Relaxed structures from a DFT study of Sn on As's site in Al2SbAs (P-4m2)

They can include metastable forms and reference structures, such as a clean host or a free molecule. Learned potentials proposed many of the starting structures, and made any amorphous part.

A periodic cell (Al24As11Sb12Sn, net moment 1 μB), relaxed in HSE06:
48
Lattice="-4.1789 -8.3578 -5.9181 4.1789 -8.3578 5.9181 -8.3578 4.1789 5.9181" pbc="T T T"
As -6.36 -6.291 -2.973
Al -2.091 -12.565 -1.608
Al -6.281 -8.369 -1.606
Al -6.253 -4.206 -1.627
Al -2.082 -8.537 -1.542
Al -2.097 -4.04 -1.503
Sb -0.008 -12.556 -0.005
Sb -4.193 -8.354 -0.003
Sb -8.325 -4.214 -0.042
Sb 0.02 -4.156 0.037
Sb -4.207 -4.15 0.038
Al -0.16 -14.697 1.549
Al -4.192 -10.459 1.59
Al -0.018 -10.471 1.593
Al -8.32 -6.278 1.574
Al -4.165 -6.26 1.589
Al -0.001 -6.264 1.581
Al -8.193 -2.153 1.56
Al -4.144 -2.072 1.609
Al 0.022 -2.078 1.599
As -2.101 -10.457 2.949
As 2.059 -10.4 2.944
As -10.415 -6.326 2.926
Sn -10.446 -2.001 2.923
As -6.274 -10.453 2.96
As -6.247 -6.284 2.963
As -2.078 -6.278 2.952
As -6.183 -2.08 2.99
As -2.058 -2.096 2.96
Al -6.275 -12.538 4.326
Al -6.264 -8.374 4.329
Al -2.093 -8.365 4.312
Al 2.061 -8.341 4.294
Al -6.239 -4.186 4.311
Al -2.085 -4.186 4.311
Al -6.274 0.008 4.337
Sb -4.171 -8.376 5.922
Sb -0.009 -8.36 5.911
Sb 4.141 -8.395 5.87
Sb -8.328 -4.186 5.909
Sb -4.165 -4.2 5.922
Sb -0.001 -4.183 5.91
Sb -4.173 -0.016 5.921
Al -4.205 -6.285 7.517
Al -0.069 -6.274 7.498
Al -4.179 -2.104 7.502
As -2.126 -6.271 8.886
As -6.271 -2.094 8.854

A periodic cell (Al24As11Sb12Sn, charge -1), relaxed in HSE06:
48
Lattice="-4.1789 -8.3578 -5.9181 4.1789 -8.3578 5.9181 -8.3578 4.1789 5.9181" pbc="T T T"
As -6.319 -6.286 -2.99
Al -2.1 -12.544 -1.631
Al -6.253 -8.349 -1.592
Al -6.25 -4.21 -1.621
Al -2.08 -8.439 -1.543
Al -2.086 -4.098 -1.546
Sb -4.175 -12.539 0.001
Sb -0.034 -12.536 -0.039
Sb -8.35 -8.352 0
Sb -4.184 -8.381 0.04
Sb 0.018 -8.388 0.035
Sb -8.325 -4.194 -0.037
Sb -4.189 -4.146 0.031
Sb 0.013 -4.141 0.034
Al -0.085 -14.635 1.532
Al -8.266 -2.094 1.542
Al -4.203 -10.46 1.615
Al 0.01 -10.478 1.594
Al -8.351 -6.257 1.591
Al -4.171 -6.259 1.584
Al 0.005 -6.261 1.564
Al -4.158 -2.074 1.617
Al 0.032 -2.062 1.607
As -2.071 -6.254 2.94
As -6.288 -10.464 2.974
As -2.089 -10.462 2.952
As 2.079 -10.421 2.962
As -10.433 -6.295 2.966
As -6.26 -6.267 2.961
Sn -10.447 -2.091 2.958
As -6.221 -2.076 2.968
As -2.061 -2.081 2.965
Al -6.281 -12.546 4.339
Al -6.273 -8.363 4.325
Al 2.074 -8.352 4.287
Al -2.08 -8.348 4.287
Al -6.276 -4.171 4.32
Al -2.081 -4.174 4.318
Al -6.28 0.004 4.333
Sb -4.151 -8.353 5.878
Sb -0.004 -8.358 5.908
Sb 4.141 -8.373 5.883
Sb -4.176 -4.184 5.911
Al -4.204 -6.282 7.501
Al -0.048 -6.274 7.508
Al -4.184 -2.092 7.501
As -2.123 -6.272 8.879
As -6.275 -2.091 8.86

A periodic cell (Al24As11Sb12Sn, charge +3), relaxed in HSE06:
48
Lattice="-4.1789 -8.3578 -5.9181 4.1789 -8.3578 5.9181 -8.3578 4.1789 5.9181" pbc="T T T"
As -6.488 -6.251 -2.93
Al -6.314 -8.385 -1.652
Al -2.115 -12.596 -1.605
Al -6.342 -4.134 -1.636
Al -2.063 -8.756 -1.459
Al -2.059 -3.741 -1.454
Sb -4.21 -8.33 -0.085
Sb -4.217 -4.229 -0.094
Sb -8.319 -8.347 0.022
Sb -8.37 -4.136 0.086
Al -4.077 -2.077 1.527
Al -0.347 -14.609 1.596
Al -4.213 -10.453 1.558
Al -0.079 -10.441 1.606
Al -8.265 -6.275 1.594
Al -4.149 -6.283 1.574
Al -0.027 -6.268 1.604
Al 0.001 -2.062 1.583
Al -8.017 -2.044 1.639
Sn -10.52 -2.07 2.846
As -2.153 -10.412 2.933
As -10.412 -6.378 2.852
As -2.098 -6.278 2.943
As -2.051 -2.115 2.917
As -6.262 -10.414 2.966
As -6.204 -6.284 2.965
As -6.056 -2.083 3.023
Al -6.25 -12.471 4.342
Al -6.238 -8.364 4.335
Al -2.117 -8.354 4.317
Al 2.054 -8.275 4.322
Al -6.171 -4.207 4.309
Al -2.088 -4.184 4.285
Al -6.19 0.047 4.32
Sb -8.365 -8.329 5.893
Sb -0.029 -8.341 5.888
Sb 4.159 -8.341 5.89
Sb -8.292 -4.156 5.857
Sb -4.13 -4.16 5.926
Sb -0.016 -4.171 5.881
Sb -8.306 -0.012 5.878
Sb -4.187 -8.33 5.976
Al -4.146 -6.216 7.52
Al -0.136 -6.249 7.475
Al -4.158 -2.077 7.508
As -6.297 -6.13 8.769
As -6.272 -2.084 8.814
As -2.125 -6.215 8.931

A periodic cell (Al24As11Sb12Sn, charge +1), relaxed in HSE06 with forces of up to 0.10 eV/Å left:
48
Lattice="-4.1789 -8.3578 -5.9181 4.1789 -8.3578 5.9181 -8.3578 4.1789 5.9181" pbc="T T T"
As -6.393 -6.281 -2.953
Al -2.084 -12.578 -1.58
Al -6.305 -8.377 -1.619
Al -6.255 -4.194 -1.62
Al -2.071 -8.707 -1.469
Al -2.104 -3.953 -1.463
Sb 0.009 -12.554 0.039
Sb -4.178 -12.528 0.001
Sb -4.199 -8.316 -0.037
Sb -8.322 -4.216 -0.028
Sb 0.022 -4.154 0.049
Sb -4.218 -4.136 0.05
Al -0.215 -14.732 1.583
Al -4.185 -10.445 1.587
Al -0.038 -10.45 1.613
Al -8.279 -6.288 1.57
Al -4.15 -6.247 1.6
Al -0.015 -6.242 1.612
Al -8.136 -2.202 1.604
Al -4.134 -2.06 1.616
Al 0.011 -2.076 1.597
As 2.044 -10.344 2.948
As -10.396 -6.354 2.888
Sn -10.448 -1.851 2.865
As -6.265 -10.432 2.968
As -2.112 -10.44 2.962
As -6.226 -6.291 2.977
As -2.088 -6.29 2.981
As -6.15 -2.068 3.022
As -2.054 -2.101 2.964
Al -6.272 -12.515 4.337
Al 2.05 -8.303 4.318
Al -6.201 -4.19 4.308
Al -2.083 -4.184 4.319
Al -6.256 -8.373 4.351
Al -2.107 -8.373 4.354
Al -6.271 0.027 4.357
Sb 4.141 -8.392 5.878
Sb -0.014 -8.346 5.932
Sb -4.153 -4.208 5.943
Sb -8.306 -4.144 5.885
Sb -4.169 -0.027 5.933
Sb -4.194 -8.386 5.987
Al -4.206 -6.275 7.549
Al -0.092 -6.258 7.509
Al -4.172 -2.106 7.514
As -2.133 -6.253 8.913
As -6.269 -2.084 8.856

A periodic cell (Al24As11Sb12Sn, charge +2, net moment 3 μB), relaxed in HSE06 with forces of up to 0.11 eV/Å left:
48
Lattice="-4.1789 -8.3578 -5.9181 4.1789 -8.3578 5.9181 -8.3578 4.1789 5.9181" pbc="T T T"
Sn -2.102 -6.268 -2.963
As -6.38 -6.267 -2.921
Al -2.111 -12.581 -1.592
Al -6.295 -8.38 -1.602
Al -6.292 -4.16 -1.613
Al -2.095 -8.609 -1.496
Al -2.103 -3.923 -1.494
Sb -8.341 -8.369 0.03
Sb -4.216 -8.361 0.002
Sb -8.363 -4.202 0.04
Sb -4.228 -4.188 0.012
Sb -0.005 -0.033 0.001
Al -0.27 -14.62 1.514
Al -8.079 -2.086 1.529
Al -4.206 -10.46 1.601
Al -0.045 -10.439 1.621
Al -8.298 -6.296 1.612
Al -4.155 -6.281 1.601
Al -0.007 -6.271 1.612
Al -4.132 -2.082 1.597
Al -0.002 -2.096 1.628
As -10.42 -6.354 2.92
As -6.27 -10.447 2.981
As -2.126 -10.434 2.963
As -6.226 -6.287 2.978
As -2.083 -6.272 2.962
As -6.157 -2.097 3.036
As -2.07 -2.108 2.972
Al -6.261 -12.522 4.332
Al -6.242 -8.373 4.328
Al -2.082 -8.354 4.313
Al 2.057 -8.309 4.328
Al -6.215 -4.214 4.336
Al -2.085 -4.191 4.321
Al -6.233 0.018 4.342
Sb -0.013 -8.355 5.936
Sb -8.348 -8.321 5.911
Sb -8.32 -4.174 5.907
Sb -4.145 -4.178 5.941
Sb -0.003 -4.178 5.924
Sb -8.334 -0.004 5.915
Sb -4.164 -8.329 5.95
Al -0.078 -6.261 7.504
Al -4.166 -6.243 7.534
Al -4.166 -2.097 7.525
As -6.286 -6.18 8.838
As -2.108 -6.258 8.917
As -6.266 -2.089 8.857

A periodic cell (Al24As11Sb12Sn, charge +2, net moment 1 μB), relaxed in DD-RSH-CAM:
48
Lattice="-4.1789 -8.3578 -5.9181 4.1789 -8.3578 5.9181 -8.3578 4.1789 5.9181" pbc="T T T"
As -6.442 -6.261 -2.954
Al -2.103 -12.574 -1.61
Al -6.307 -8.376 -1.647
Al -6.301 -4.161 -1.64
Al -2.068 -8.699 -1.477
Al -2.09 -3.865 -1.462
Sb -4.206 -8.318 -0.068
Sb -8.331 -8.356 0.01
Sb -8.341 -4.165 0.014
Sb -4.229 -4.173 -0.02
Al -0.285 -14.652 1.575
Al -4.2 -10.444 1.564
Al -0.059 -10.441 1.602
Al -8.273 -6.268 1.572
Al -4.15 -6.261 1.578
Al -0.017 -6.25 1.597
Al -8.072 -2.111 1.607
Al -4.107 -2.065 1.562
Al 0.006 -2.061 1.577
Sn -10.476 -1.955 2.848
As -2.133 -10.42 2.939
As -10.405 -6.346 2.86
As -2.09 -6.277 2.949
As -2.052 -2.103 2.929
As -6.264 -10.416 2.959
As -6.216 -6.28 2.961
As -6.101 -2.066 3.016
Al -6.261 -12.483 4.333
Al -6.248 -8.36 4.332
Al -2.109 -8.355 4.322
Al 2.052 -8.292 4.31
Al -6.186 -4.191 4.298
Al -2.086 -4.178 4.289
Al -6.228 0.045 4.328
Sb 4.149 -8.356 5.875
Sb -8.362 -8.34 5.907
Sb -0.021 -8.339 5.901
Sb -4.142 -4.177 5.927
Sb -0.008 -4.165 5.888
Sb -8.297 -4.146 5.863
Sb -8.318 0.012 5.911
Sb -4.188 -8.346 5.964
Al -4.175 -6.241 7.528
Al -0.116 -6.248 7.481
Al -4.165 -2.082 7.504
As -6.304 -6.162 8.811
As -6.27 -2.082 8.827
As -2.129 -6.225 8.916

A periodic cell (Al24As11Sb12Sn, charge +1, net moment 2 μB), relaxed in DD-RSH-CAM:
48
Lattice="-4.1789 -8.3578 -5.9181 4.1789 -8.3578 5.9181 -8.3578 4.1789 5.9181" pbc="T T T"
As -6.405 -6.275 -2.947
Al -2.11 -12.575 -1.606
Al -6.292 -8.374 -1.612
Al -6.297 -4.177 -1.622
Al -2.097 -8.587 -1.505
Al -2.09 -3.947 -1.509
Sb -0.015 -12.53 -0.023
Sb -8.344 -8.362 0.016
Sb -4.214 -8.365 -0.001
Sb -8.348 -4.177 0.021
Sb -4.215 -4.186 -0.012
Al -0.229 -14.634 1.574
Al -4.206 -10.463 1.594
Al -0.04 -10.459 1.595
Al -8.308 -6.276 1.593
Al -4.165 -6.274 1.588
Al -0.01 -6.27 1.588
Al -8.118 -2.074 1.58
Al -4.114 -2.081 1.577
Al 0.013 -2.077 1.599
As -2.118 -10.444 2.947
As -10.421 -6.342 2.912
As -2.084 -6.27 2.943
Sn -10.452 -2.092 2.904
As -2.055 -2.102 2.95
As -6.276 -10.447 2.971
As -6.237 -6.283 2.97
As -6.131 -2.085 3
Al -6.265 -12.516 4.34
Al -6.254 -8.374 4.332
Al -2.089 -8.356 4.3
Al 2.065 -8.324 4.309
Al -6.22 -4.195 4.315
Al -2.085 -4.185 4.304
Al -6.235 0.018 4.324
Sb -0.012 -8.358 5.904
Sb 4.155 -8.37 5.894
Sb -4.158 -8.341 5.919
Sb -8.32 -4.182 5.899
Sb -4.152 -4.177 5.922
Sb -0.012 -4.183 5.909
Sb -8.327 0.004 5.912
Al -4.175 -6.254 7.509
Al -0.088 -6.271 7.494
Al -4.173 -2.093 7.511
As -6.289 -6.198 8.822
As -6.273 -2.092 8.844
As -2.124 -6.25 8.903

A periodic cell (Al24As11Sb12Sn, net moment 1 μB), relaxed in DD-RSH-CAM:
48
Lattice="-4.1789 -8.3578 -5.9181 4.1789 -8.3578 5.9181 -8.3578 4.1789 5.9181" pbc="T T T"
As -6.361 -6.292 -2.975
Al -2.092 -12.564 -1.611
Al -6.281 -8.369 -1.607
Al -6.252 -4.207 -1.63
Al -2.082 -8.537 -1.54
Al -2.098 -4.038 -1.499
Sb -0.009 -12.554 -0.008
Sb -4.194 -8.355 -0.001
Sb -8.323 -4.214 -0.044
Sb 0.022 -4.155 0.039
Sb -4.21 -4.149 0.039
Al -0.163 -14.697 1.547
Al -4.194 -10.46 1.593
Al -0.018 -10.473 1.595
Al -8.319 -6.278 1.575
Al -4.165 -6.261 1.59
Al -0.001 -6.264 1.582
Al -8.19 -2.152 1.557
Al -4.143 -2.072 1.611
Al 0.024 -2.077 1.6
As -2.102 -10.457 2.949
As 2.059 -10.401 2.945
As -10.414 -6.324 2.926
Sn -10.446 -2.004 2.924
As -6.276 -10.454 2.962
As -6.247 -6.283 2.963
As -2.077 -6.277 2.951
As -6.182 -2.08 2.99
As -2.056 -2.096 2.96
Al -6.275 -12.538 4.326
Al -6.264 -8.374 4.328
Al -2.092 -8.364 4.31
Al 2.06 -8.34 4.292
Al -6.238 -4.186 4.31
Al -2.084 -4.186 4.31
Al -6.274 0.008 4.336
Sb -4.17 -8.374 5.92
Sb -0.009 -8.36 5.912
Sb 4.14 -8.396 5.868
Sb -8.327 -4.187 5.91
Sb -4.165 -4.201 5.923
Sb 0 -4.183 5.91
Sb -4.173 -0.016 5.921
Al -4.206 -6.286 7.518
Al -0.071 -6.274 7.498
Al -4.178 -2.104 7.502
As -2.127 -6.271 8.887
As -6.271 -2.094 8.853

A periodic cell (Al24As11Sb12Sn, charge -1), relaxed in DD-RSH-CAM:
48
Lattice="-4.1789 -8.3578 -5.9181 4.1789 -8.3578 5.9181 -8.3578 4.1789 5.9181" pbc="T T T"
As -6.323 -6.29 -2.993
Sn -2.09 -6.27 -2.961
Al -2.103 -12.548 -1.629
Al -6.255 -8.35 -1.587
Al -6.248 -4.213 -1.622
Al -2.077 -8.446 -1.533
Al -2.085 -4.092 -1.538
Sb -4.175 -12.537 0
Sb -0.036 -12.534 -0.043
Sb -8.355 -8.352 0
Sb -4.184 -8.38 0.041
Sb 0.021 -8.393 0.039
Sb -8.323 -4.195 -0.041
Sb -4.191 -4.142 0.03
Sb 0.014 -4.138 0.037
Al -0.093 -14.634 1.522
Al -8.257 -2.094 1.534
Al -4.203 -10.459 1.613
Al 0.012 -10.482 1.593
Al -8.35 -6.257 1.587
Al -4.171 -6.256 1.581
Al 0.003 -6.261 1.558
Al -4.155 -2.074 1.618
Al 0.036 -2.061 1.606
As -2.07 -6.252 2.941
As -6.288 -10.465 2.976
As -2.088 -10.461 2.953
As 2.079 -10.419 2.965
As -10.428 -6.297 2.969
As -6.259 -6.266 2.961
As -6.22 -2.075 2.971
As -2.056 -2.08 2.966
Al -6.282 -12.547 4.344
Al -6.274 -8.363 4.327
Al -2.077 -8.347 4.289
Al 2.071 -8.347 4.29
Al -6.276 -4.172 4.325
Al -2.083 -4.173 4.323
Al -6.284 0.006 4.336
Sb -4.15 -8.354 5.875
Sb -0.003 -8.362 5.911
Sb 4.136 -8.376 5.881
Sb -4.177 -4.186 5.914
Al -4.206 -6.284 7.498
Al -0.052 -6.274 7.502
Al -4.182 -2.091 7.498
As -2.126 -6.27 8.877
As -6.276 -2.09 8.854

A periodic cell (Al24As11Sb12Sn, charge +3), relaxed in DD-RSH-CAM:
48
Lattice="-4.1789 -8.3578 -5.9181 4.1789 -8.3578 5.9181 -8.3578 4.1789 5.9181" pbc="T T T"
As -6.49 -6.252 -2.932
Al -6.315 -8.386 -1.655
Al -2.114 -12.594 -1.607
Al -6.344 -4.135 -1.64
Al -2.062 -8.745 -1.47
Al -2.063 -3.75 -1.463
Sb -4.21 -8.33 -0.088
Sb -4.221 -4.229 -0.095
Sb -8.318 -8.348 0.023
Sb -8.367 -4.136 0.086
Al -4.077 -2.078 1.527
Al -0.344 -14.61 1.599
Al -4.215 -10.451 1.56
Al -0.079 -10.439 1.603
Al -8.263 -6.275 1.597
Al -4.151 -6.283 1.575
Al -0.027 -6.268 1.603
Al 0.006 -2.063 1.584
Al -8.019 -2.046 1.646
As -2.154 -10.412 2.931
As -10.409 -6.379 2.852
As -2.098 -6.279 2.941
Sn -10.514 -2.068 2.858
As -2.049 -2.116 2.915
As -6.262 -10.414 2.969
As -6.204 -6.284 2.969
As -6.051 -2.082 3.026
Al -6.249 -12.472 4.344
Al -6.239 -8.363 4.338
Al -2.12 -8.355 4.314
Al 2.055 -8.277 4.32
Al -6.17 -4.205 4.309
Al -2.088 -4.184 4.28
Al -6.191 0.046 4.322
Sb -8.367 -8.331 5.894
Sb -0.03 -8.341 5.884
Sb 4.16 -8.34 5.89
Sb -8.291 -4.154 5.856
Sb -4.127 -4.161 5.928
Sb -0.018 -4.171 5.88
Sb -8.309 -0.011 5.877
Sb -4.186 -8.331 5.977
Al -4.149 -6.217 7.524
Al -0.14 -6.25 7.477
Al -4.158 -2.078 7.513
As -6.299 -6.129 8.767
As -6.272 -2.084 8.814
As -2.127 -6.215 8.934

A periodic cell (Al24As11Sb12Sn, charge +1), relaxed in DD-RSH-CAM:
48
Lattice="-4.1789 -8.3578 -5.9181 4.1789 -8.3578 5.9181 -8.3578 4.1789 5.9181" pbc="T T T"
As -6.395 -6.283 -2.955
Al -2.085 -12.573 -1.585
Al -6.304 -8.377 -1.619
Al -6.253 -4.196 -1.625
Al -2.07 -8.691 -1.476
Al -2.105 -3.956 -1.458
Sb 0.008 -12.553 0.036
Sb -4.177 -12.529 -0.001
Sb -4.199 -8.316 -0.037
Sb -8.319 -4.215 -0.031
Sb 0.024 -4.154 0.051
Sb -4.222 -4.138 0.052
Al -0.216 -14.732 1.581
Al -0.038 -10.452 1.616
Al -4.187 -10.446 1.588
Al -8.279 -6.285 1.571
Al -4.15 -6.25 1.602
Al -0.013 -6.244 1.613
Al -8.135 -2.203 1.605
Al -4.133 -2.06 1.618
Al 0.013 -2.073 1.599
As -10.395 -6.348 2.887
Sn -10.449 -1.862 2.873
As -6.266 -10.432 2.969
As -2.114 -10.44 2.961
As 2.044 -10.349 2.95
As -6.226 -6.291 2.977
As -2.086 -6.291 2.98
As -6.148 -2.066 3.023
As -2.052 -2.102 2.963
Al -6.272 -12.514 4.337
Al 2.049 -8.304 4.315
Al -6.201 -4.189 4.307
Al -2.083 -4.185 4.316
Al -6.256 -8.372 4.35
Al -2.107 -8.373 4.353
Al -6.271 0.028 4.356
Sb 4.139 -8.393 5.875
Sb -0.014 -8.348 5.931
Sb -4.152 -4.208 5.944
Sb -8.304 -4.147 5.885
Sb -4.169 -0.026 5.933
Sb -4.194 -8.385 5.986
Al -0.095 -6.259 7.509
Al -4.172 -2.105 7.516
Al -4.207 -6.276 7.553
As -2.134 -6.252 8.914
As -6.268 -2.083 8.856

A periodic cell (Al24As11Sb12Sn, charge +2, net moment 3 μB), relaxed in DD-RSH-CAM:
48
Lattice="-4.1789 -8.3578 -5.9181 4.1789 -8.3578 5.9181 -8.3578 4.1789 5.9181" pbc="T T T"
Sn -2.103 -6.267 -2.963
As -6.383 -6.268 -2.922
Al -2.11 -12.58 -1.595
Al -6.294 -8.379 -1.604
Al -6.292 -4.161 -1.616
Al -2.093 -8.607 -1.5
Al -2.102 -3.924 -1.497
Sb -4.181 -12.535 0.006
Sb -8.341 -8.368 0.031
Sb -4.215 -8.362 0.001
Sb -8.362 -4.201 0.04
Sb -4.228 -4.188 0.011
Sb -0.006 -0.033 0
Al -0.269 -14.621 1.517
Al -8.08 -2.086 1.535
Al -4.207 -10.459 1.603
Al -0.045 -10.44 1.622
Al -8.298 -6.295 1.614
Al -4.155 -6.281 1.602
Al -0.006 -6.27 1.612
Al -4.13 -2.083 1.599
Al 0.001 -2.094 1.629
As -10.418 -6.355 2.92
As -6.271 -10.448 2.982
As -2.126 -10.434 2.963
As -6.226 -6.287 2.978
As -2.082 -6.271 2.961
As -6.154 -2.097 3.037
As -2.068 -2.107 2.972
Al -6.261 -12.522 4.333
Al -6.243 -8.373 4.328
Al -2.083 -8.354 4.311
Al 2.057 -8.31 4.325
Al -6.216 -4.214 4.334
Al -2.085 -4.191 4.318
Al -6.234 0.017 4.342
Sb -0.013 -8.356 5.935
Sb -8.349 -8.323 5.911
Sb -8.32 -4.175 5.908
Sb -4.145 -4.179 5.941
Sb -8.335 -0.002 5.916
Sb -4.163 -8.33 5.951
Al -0.081 -6.261 7.505
Al -4.167 -6.245 7.536
Al -4.166 -2.096 7.527
As -6.287 -6.18 8.838
As -2.11 -6.258 8.919
As -6.266 -2.089 8.856
